When Ag4Al3GaSe4Te4 (space group C2) is calculated with PBEsol, the computed band gap is 0.73 eV.
We ran HSE06@PBE on GaAl5P2As3Sb (space group Cm) and found that its computed band gap is 1.58 eV.
When the Ga3AsSb2(010) surface (space group Imm2) (19.0 Å thick film) is calculated with PBEsol, the computed band gap is 0.27 eV.
We ran PBEsol on the (100) surface of YSc5N6 (space group C2/m) (4.9 Å film) and found that its computed band gap is 0.00 eV.